Calculated properties

| crystal | space group | system | method | remark | result |
|---|---|---|---|---|---|
| calcium fluoride (CaF2) | Fm-3m | (110) cleavage, fluorite-type structure | r²SCAN | this method missed its lab check; leaves out plastic flow and lattice trapping | Griffith mode-I fracture toughness (lowest over the crack front's directions) 0.396 MPa m^0.5; Griffith mode-I fracture toughness (highest over the crack front's directions) 0.417 MPa m^0.5 |
| Nb | Im-3m | cleavage on the (100) plane | r²SCAN | this method missed its lab check; leaves out plastic flow and lattice trapping | Griffith mode-I fracture toughness (lowest over the crack front's directions) 0.64 MPa m^0.5; Griffith mode-I fracture toughness (highest over the crack front's directions) 0.66 MPa m^0.5 |
| Al3Ni2 | P-3m1 | (0001) cleavage, D513 structure | r²SCAN | this method missed its lab check; leaves out plastic flow and lattice trapping | Griffith mode-I fracture toughness 1.03 MPa m^0.5 |
| nickel monosilicide (NiSi) | Pnma | (010) cleavage, MnP-type structure, axes b < a < c | r²SCAN | this method missed its lab check; leaves out plastic flow and lattice trapping | Griffith mode-I fracture toughness (lowest over the crack front's directions) 0.93 MPa m^0.5; Griffith mode-I fracture toughness (highest over the crack front's directions) 0.97 MPa m^0.5 |
| niobium trialuminide (NbAl3) | I4/mmm | (110) cleavage, D022 structure | r²SCAN | this method missed its lab check; r2SCAN probably overstates the clean faces' magnetism; leaves out plastic flow and lattice trapping | Griffith mode-I fracture toughness (lowest over the crack front's directions) 1.04 MPa m^0.5; Griffith mode-I fracture toughness (highest over the crack front's directions) 1.09 MPa m^0.5 |
| TiN | Fm-3m | cleavage on the (100) plane | r²SCAN | this method missed its lab check; leaves out plastic flow and lattice trapping | Griffith mode-I fracture toughness 1.27 MPa m^0.5 |
| iridium (Ir) | Fm-3m | (310) cleavage | r²SCAN | this method missed its lab check; leaves out plastic flow and lattice trapping | Griffith mode-I fracture toughness (lowest over the crack front's directions) 1.99 MPa m^0.5; Griffith mode-I fracture toughness (highest over the crack front's directions) 2.03 MPa m^0.5 |
| zirconium diboride (ZrB2) | P6/mmm | (0001) cleavage, AlB2-type structure | r²SCAN | this method missed its lab check; r2SCAN probably overstates the clean faces' magnetism; leaves out plastic flow and lattice trapping | Griffith mode-I fracture toughness 1.97 MPa m^0.5 |
| lithium fluoride (LiF) | Fm-3m | (100) cleavage | r²SCAN | this method missed its lab check; leaves out plastic flow and lattice trapping | Griffith mode-I fracture toughness (lowest over the crack front's directions) 0.357 MPa m^0.5; Griffith mode-I fracture toughness (highest over the crack front's directions) 0.361 MPa m^0.5 |
| VAl3 | I4/mmm | cleavage on the (001) plane, D022 structure | r²SCAN | this method missed its lab check; r2SCAN probably overstates the clean faces' magnetism; leaves out plastic flow and lattice trapping | Griffith mode-I fracture toughness (lowest over the crack front's directions) 1.09 MPa m^0.5; Griffith mode-I fracture toughness (highest over the crack front's directions) 1.10 MPa m^0.5 |
| Al3Sc | Pm-3m | cleavage on the (100) plane, L12 structure | r²SCAN | this method missed its lab check; leaves out plastic flow and lattice trapping | Griffith mode-I fracture toughness 0.76 MPa m^0.5 |
| tungsten carbide (WC) | P-6m2 | (11-20) cleavage, WC-type structure | r²SCAN | this method missed its lab check; r2SCAN probably overstates the clean faces' magnetism; leaves out plastic flow and lattice trapping | Griffith mode-I fracture toughness (lowest over the crack front's directions) 2.30 MPa m^0.5; Griffith mode-I fracture toughness (highest over the crack front's directions) 2.45 MPa m^0.5 |
| lead telluride (PbTe) | Fm-3m | (110) cleavage | r²SCAN | this method missed its lab check; leaves out plastic flow and lattice trapping | Griffith mode-I fracture toughness (lowest over the crack front's directions) 0.188 MPa m^0.5; Griffith mode-I fracture toughness (highest over the crack front's directions) 0.21 MPa m^0.5 |
| CoSi2 | Fm-3m | cleavage on the (100) plane, fluorite-type structure | r²SCAN | this method missed its lab check; r2SCAN probably overstates the clean faces' magnetism; leaves out plastic flow and lattice trapping | Griffith mode-I fracture toughness (lowest over the crack front's directions) 1.03 MPa m^0.5; Griffith mode-I fracture toughness (highest over the crack front's directions) 1.06 MPa m^0.5 |
| carbon (C) | P63/mmc | (0001) cleavage, graphitic structure | r2SCAN+rVV10 | this method missed its lab check; leaves out plastic flow and lattice trapping | Griffith mode-I fracture toughness 0.107 MPa m^0.5 |
| platinum dialuminide (PtAl2) | Fm-3m | (100) cleavage, fluorite-type structure | r²SCAN | this method missed its lab check; leaves out plastic flow and lattice trapping | Griffith mode-I fracture toughness (lowest over the crack front's directions) 0.68 MPa m^0.5; Griffith mode-I fracture toughness (highest over the crack front's directions) 0.69 MPa m^0.5 |
| Co | Fm-3m | cleavage on the (100) plane | GGA-PBEsol | this method missed its lab check; leaves out plastic flow and lattice trapping | Griffith mode-I fracture toughness (lowest over the crack front's directions) 1.36 MPa m^0.5; Griffith mode-I fracture toughness (highest over the crack front's directions) 1.40 MPa m^0.5 |
| silver (Ag) | Fm-3m | (111) cleavage | r²SCAN | this method missed its lab check; leaves out plastic flow and lattice trapping | Griffith mode-I fracture toughness (lowest over the crack front's directions) 0.403 MPa m^0.5; Griffith mode-I fracture toughness (highest over the crack front's directions) 0.416 MPa m^0.5 |